Crystal & System & Method & Remark & Result \\
\hline
amorphous mixed oxide of indium, gallium and zinc in the atomic proportions 2:3:1 & O atom (of a hydroxyl; neighbours Ga at 1.87 Å (which has 4 O), In at 2.19 Å (6 O); H at 0.989 Å; 0.99 Å from the defect) at interstitial H (charge -1; as a hydroxyl; nearest metals Ga at 2.5 Å, In at 2.7 Å, In at 2.8 Å, In at 3.0 Å and Ga at 3.0 Å) & HSE06 on r2SCAN geometries & such values missed their lab check; a learned potential made the glass; it may ionize in a larger cell; metals trap two of the electrons, and in HSE06 such forms are almost never as stable as charge +1 & quadrupole coupling C_Q of ¹⁷O -5.36 MHz; field-gradient asymmetry η 0.89 \\
amorphous oxide of In and Ga in the atomic ratio 1:2 & O atom (bonded to 2 In and 1 Ga; 2.83 Å from the defect) at an O vacancy (charge 0; the missing O was bonded to 3 Ga; nearest metals Ga at 1.5 Å, Ga at 1.6 Å, Ga at 2.6 Å, In at 3.1 Å and Ga at 3.4 Å) & r²SCAN & such values missed their lab check; a learned potential made the glass & quadrupole coupling C_Q of ¹⁷O 5.52 MHz; field-gradient asymmetry η 0.34 \\
amorphous Ga-Zn oxide (Ga:Zn = 5:1) & O atom (bonded to 3 Ga; 2.60 Å from the defect) at interstitial H (charge -1; as H on metal; nearest metals Ga at 1.5 Å, Ga at 2.5 Å, Ga at 2.8 Å, Ga at 2.9 Å and Ga at 2.9 Å) & LAK on r2SCAN geometries & such values missed their lab check; a learned potential made the glass; usually not the lowest form at this charge; includes a lasting rearrangement of the glass & quadrupole coupling C_Q of ¹⁷O 5.96 MHz \\
amorphous mixed oxide of indium, gallium and zinc in the atomic proportions 3:1:1 & O atom (bonded to 3 In and 1 Ga; 3.95 Å from the defect) at an O vacancy with one H 2.9 Å away (charge -1; as H on metal; the missing O was bonded to 2 In, 1 Ga and 1 Zn; the metals nearest to the vacant site are Ga at 1.4 Å, In at 2.0 Å, In at 2.2 Å, Zn at 2.4 Å and Ga at 3.2 Å) & HSE06 on r2SCAN geometries & such values missed their lab check; a learned potential made the glass; the structure isn't a minimum in HSE06; it may ionize in a larger cell; metals trap two of the electrons, and in HSE06 such forms are almost never as stable as charge +1 & quadrupole coupling C_Q of ¹⁷O -1.76 MHz \\
amorphous In-Ga-Zn oxide (In:Ga:Zn = 1:1:2) & O atom (bonded to 1 In, 1 Ga and 2 Zn; 2.65 Å from the defect) at an O vacancy with one H 3.1 Å away (charge -1; as H on metal; the missing O was bonded to 1 In, 1 Ga and 2 Zn; the metals nearest to the vacant site are In at 1.7 Å, In at 2.1 Å, Zn at 2.2 Å, Ga at 2.7 Å and Zn at 3.2 Å) & HSE06 on r2SCAN geometries & such values missed their lab check; a learned potential made the glass; metals trap two of the electrons, and in HSE06 such forms are almost never as stable as charge +1; includes a lasting rearrangement of the glass & quadrupole coupling C_Q of ¹⁷O 3.36 MHz \\
amorphous Ga-Zn oxide (Ga:Zn = 1:1) & O atom (bonded to 3 Ga; 3.57 Å from the defect) at interstitial H (charge -1; as a hydroxyl; nearest metals Zn at 2.4 Å, Zn at 2.5 Å, Ga at 2.6 Å, Zn at 2.7 Å and Ga at 2.9 Å) & HSE06 on r2SCAN geometries & such values missed their lab check; a learned potential made the glass; metals trap two of the electrons & quadrupole coupling C_Q of ¹⁷O 5.77 MHz \\
amorphous Ga-Zn oxide (Ga:Zn = 1:5) & O atom (bonded to 1 Ga and 3 Zn; 3.34 Å from the defect) at interstitial H (charge -1; as a hydroxyl; nearest metals Zn at 2.5 Å, Zn at 2.5 Å, Zn at 2.8 Å, Zn at 2.9 Å and Ga at 3.0 Å) & r²SCAN & such values missed their lab check; a learned potential made the glass; metals trap two of the electrons, and in HSE06 such forms are almost never as stable as charge +1; includes a lasting rearrangement of the glass & quadrupole coupling C_Q of ¹⁷O 3.48 MHz; field-gradient asymmetry η 0.74 \\
amorphous In-Ga-Zn oxide (In:Ga:Zn = 2:1:1) & O atom (bonded to 2 In and 1 Ga; 3.08 Å from the defect) at interstitial H (charge -1; as H on metal; nearest metals In at 1.8 Å, Ga at 1.9 Å, Ga at 2.7 Å, Ga at 3.2 Å and In at 3.2 Å) & HSE06 on r2SCAN geometries & such values missed their lab check; a learned potential made the glass; the structure isn't a minimum in HSE06; usually not the lowest form at this charge; includes a lasting rearrangement of the glass & quadrupole coupling C_Q of ¹⁷O 5.14 MHz \\
amorphous In-Ga oxide (In:Ga = 1:5) & O atom (bonded to 1 In and 2 Ga; 3.05 Å from the defect) at interstitial H (charge +1; as a hydroxyl; nearest metals Ga at 2.3 Å, Ga at 2.5 Å, In at 2.5 Å, Ga at 2.6 Å and Ga at 3.0 Å) & HSE06 on r2SCAN geometries & such values missed their lab check; a learned potential made the glass & quadrupole coupling C_Q of ¹⁷O 4.26 MHz \\
amorphous oxide of In and Zn in the atomic ratio 2:1 & O atom (bonded to 3 In and 1 Zn; 2.58 Å from the defect) at interstitial H (charge -1; as a hydroxyl; nearest metals Zn at 2.1 Å, Zn at 2.4 Å, In at 2.7 Å, In at 2.8 Å and In at 2.9 Å) & r²SCAN & such values missed their lab check; a learned potential made the glass; it may ionize in a larger cell; metals trap two of the electrons, and in HSE06 such forms are almost never as stable as charge +1 & quadrupole coupling C_Q of ¹⁷O 1.30 MHz; field-gradient asymmetry η 0.75 \\
amorphous In-Ga oxide (In:Ga = 2:1) & O atom (bonded to 2 In and 1 Ga; 2.72 Å from the defect) at an O vacancy with one H 2.8 Å away (charge -1; as H on metal; the missing O was bonded to 2 In and 2 Ga; the metals nearest to the vacant site are In at 1.8 Å, Ga at 1.9 Å, In at 2.2 Å, Ga at 2.5 Å and Ga at 3.6 Å) & HSE06 on r2SCAN geometries & such values missed their lab check; a learned potential made the glass; metals trap two of the electrons, and in HSE06 such forms are almost never as stable as charge +1; includes a lasting rearrangement of the glass & quadrupole coupling C_Q of ¹⁷O 3.93 MHz \\
amorphous mixed oxide of indium, gallium and zinc in the atomic proportions 1:2:1 & O atom (bonded to 2 In and 2 Ga; 2.67 Å from the defect) at interstitial H (charge -1; as a hydroxyl; nearest metals In at 2.6 Å, In at 2.6 Å, Ga at 2.7 Å, Ga at 2.8 Å and Ga at 3.0 Å) & HSE06 on r2SCAN geometries & such values missed their lab check; a learned potential made the glass; metals trap two of the electrons, and in HSE06 such forms are almost never as stable as charge +1; includes a lasting rearrangement of the glass & quadrupole coupling C_Q of ¹⁷O -4.06 MHz \\
amorphous oxide of In and Zn in the atomic ratio 5:1 & O atom (bonded to 3 In and 1 Zn; 3.42 Å from the defect) at an O vacancy (charge +2; the missing O was bonded to 1 In and 2 Zn; nearest metals Zn at 2.0 Å, Zn at 2.1 Å, In at 2.3 Å, Zn at 3.2 Å and In at 3.6 Å) & HSE06 on r2SCAN geometries & such values missed their lab check; a learned potential made the glass & quadrupole coupling C_Q of ¹⁷O 3.40 MHz \\
amorphous oxide of In and Zn in the atomic ratio 1:3 & O atom (neighbours Zn at 1.97 Å (which has 4 O), Zn at 2.11 Å (4 O), In at 2.18 Å (5 O), In at 2.26 Å (6 O); 2.54 Å from the defect) at interstitial H (charge -1; as H on metal; nearest metals Zn at 1.6 Å, In at 1.9 Å, Zn at 2.4 Å, Zn at 3.1 Å and Zn at 3.4 Å) & LAK on r2SCAN geometries & such values missed their lab check; a learned potential made the glass; usually not the lowest form at this charge; the sign means little, as η is near 1 & quadrupole coupling C_Q of ¹⁷O 1.69 MHz; field-gradient asymmetry η 0.95 \\
amorphous mixed oxide of indium, gallium and zinc in the atomic proportions 1:4:1 & O atom (bonded to 2 Ga and 1 Zn at 1.85 to 1.92 Å), quenched sample no. 4, free of defects & LAK on r2SCAN geometries & such values missed their lab check; a learned potential made the glass & quadrupole coupling C_Q of ¹⁷O 4.68 MHz \\
amorphous In-Ga-Zn oxide (In:Ga:Zn = 5:1:6) & O atom (bonded to 4 In; 2.47 Å from the defect) at interstitial H (charge +1; as a hydroxyl; nearest metals In at 2.4 Å, Zn at 2.5 Å, In at 2.6 Å, In at 2.7 Å and In at 3.0 Å) & r²SCAN & such values missed their lab check; a learned potential made the glass & quadrupole coupling C_Q of ¹⁷O 2.82 MHz; field-gradient asymmetry η 0.29 \\
amorphous mixed oxide of indium, gallium and zinc in the atomic proportions 10:1:1 & O atom (bonded to 3 In and 1 Ga; 2.38 Å from the defect) at interstitial H (charge -1; as a hydroxyl; nearest metals In at 2.5 Å, In at 2.6 Å, In at 2.7 Å, In at 2.7 Å and In at 3.0 Å) & HSE06 on r2SCAN geometries & such values missed their lab check; a learned potential made the glass; it may ionize in a larger cell; metals trap two of the electrons, and in HSE06 such forms are almost never as stable as charge +1; includes a lasting rearrangement of the glass & quadrupole coupling C_Q of ¹⁷O -2.66 MHz \\
amorphous mixed oxide of indium, gallium and zinc in the atomic proportions 1:3:2 & O atom (bonded to 2 In, 1 Ga and 1 Zn; to 2 In and 1 Ga without the defect; 3.89 Å from the defect) at interstitial H (charge -1; as a hydroxyl; nearest metals Ga at 2.3 Å, Zn at 2.4 Å, Zn at 2.7 Å, In at 2.8 Å and Ga at 2.8 Å) & r²SCAN & such values missed their lab check; a learned potential made the glass; metals trap two of the electrons, and in HSE06 such forms are almost never as stable as charge +1; includes a lasting rearrangement of the glass & quadrupole coupling C_Q of ¹⁷O 4.46 MHz; field-gradient asymmetry η 0.55 \\
amorphous mixed oxide of indium, gallium and zinc in the atomic proportions 3:2:1 & O atom (bonded to 2 In and 1 Ga at 1.88 to 2.26 Å), quenched sample no. 5, free of defects & r2SCAN with semicore states & such values missed their lab check; a learned potential made the glass & quadrupole coupling C_Q of ¹⁷O 4.59 MHz \\
amorphous In$_2$O$_3$ & O atom (bonded to 4 In at 2.10 to 2.39 Å), quenched sample no. 5, free of defects & LAK on r2SCAN geometries & such values missed their lab check; a learned potential made the glass & quadrupole coupling C_Q of ¹⁷O 2.01 MHz \\
amorphous In-Zn oxide (In:Zn = 1:1) & O atom (bonded to 3 In and 1 Zn; 3.14 Å from the defect) at an O vacancy holding two H (charge +2; as one H on metal and a hydroxyl; the missing O was bonded to 2 In and 2 Zn; nearest metals Zn at 1.9 Å, In at 2.1 Å, Zn at 2.6 Å, In at 3.0 Å and In at 3.6 Å) & LAK on r2SCAN geometries & such values missed their lab check; a learned potential made the glass & quadrupole coupling C_Q of ¹⁷O -1.32 MHz \\
amorphous oxide of Ga and Zn in the atomic ratio 2:1 & O atom (bonded to 2 Ga and 1 Zn; 2.89 Å from the defect) at an O vacancy holding one H (charge +1; as H on metal; the missing O was bonded to 3 Ga; nearest metals Ga at 1.8 Å, Ga at 1.9 Å, Ga at 2.9 Å, Ga at 3.5 Å and Zn at 3.5 Å) & r²SCAN & such values missed their lab check; a learned potential made the glass & quadrupole coupling C_Q of ¹⁷O 5.23 MHz; field-gradient asymmetry η 0.14 \\
amorphous In-Ga oxide (In:Ga = 1:1) & O atom (bonded to 1 In and 2 Ga; 2.79 Å from the defect) at interstitial H (charge +1; as a hydroxyl; nearest metals Ga at 2.4 Å, Ga at 2.4 Å, In at 2.8 Å, In at 2.9 Å and Ga at 3.0 Å) & LAK on r2SCAN geometries & such values missed their lab check; a learned potential made the glass; includes a lasting rearrangement of the glass & quadrupole coupling C_Q of ¹⁷O -4.17 MHz \\
amorphous Ga-Zn oxide (Ga:Zn = 1:2) & O atom (bonded to 2 Ga and 1 Zn; 3.85 Å from the defect) at an O vacancy with one H 2.6 Å away (charge -1; as H on metal; the missing O was bonded to 4 Zn; the metals nearest to the vacant site are Zn at 1.5 Å, Zn at 1.6 Å, Zn at 1.8 Å, Zn at 2.1 Å and Zn at 3.5 Å) & r²SCAN & such values missed their lab check; a learned potential made the glass; metals trap two of the electrons, and in HSE06 such forms are almost never as stable as charge +1 & quadrupole coupling C_Q of ¹⁷O 5.20 MHz; field-gradient asymmetry η 0.59 \\
amorphous mixed oxide of indium, gallium and zinc in the atomic proportions 4:1:1 & O atom (bonded to 4 In; 3.60 Å from the defect) at an O vacancy (charge 0; the missing O was bonded to 4 In; nearest metals In at 1.9 Å, In at 2.2 Å, In at 2.3 Å, In at 2.7 Å and In at 3.9 Å) & HSE06 on r2SCAN geometries & such values missed their lab check; a learned potential made the glass & quadrupole coupling C_Q of ¹⁷O -3.29 MHz \\
amorphous Ga$_2$O$_3$ & O atom (bonded to 3 Ga at 1.82 to 1.91 Å), quenched sample no. 6, free of defects & r2SCAN with semicore states & such values missed their lab check; a learned potential made the glass & quadrupole coupling C_Q of ¹⁷O 5.45 MHz \\
amorphous oxide of In and Zn in the atomic ratio 1:2 & O atom (bonded to 1 In and 3 Zn at 1.94 to 2.20 Å), quenched sample no. 6, free of defects & LAK on r2SCAN geometries & such values missed their lab check; a learned potential made the glass & quadrupole coupling C_Q of ¹⁷O 1.55 MHz \\
amorphous mixed oxide of indium, gallium and zinc in the atomic proportions 1:3:6 & O atom (neighbours Ga at 1.83 Å (which has 4 O), Zn at 1.93 Å (4 O), Zn at 1.98 Å (4 O); 2.61 Å from the defect) at interstitial H (charge -1; as H on metal; nearest metals Ga at 1.6 Å, Ga at 2.0 Å, Ga at 2.9 Å, In at 3.0 Å and Zn at 3.3 Å) & HSE06 on r2SCAN geometries & such values missed their lab check; a learned potential made the glass; usually not the lowest form at this charge & quadrupole coupling C_Q of ¹⁷O 5.84 MHz; field-gradient asymmetry η 0.41 \\
amorphous oxide of In and Zn in the atomic ratio 1:5 & O atom (bonded to 4 Zn; 3.54 Å from the defect) (the lower in coupling of 2 such) at interstitial H (charge +1; as a hydroxyl; nearest metals Zn at 2.3 Å, Zn at 2.3 Å, Zn at 2.6 Å, Zn at 2.6 Å and Zn at 2.7 Å) & LAK on r2SCAN geometries & such values missed their lab check; a learned potential made the glass & quadrupole coupling C_Q of ¹⁷O 1.39 MHz \\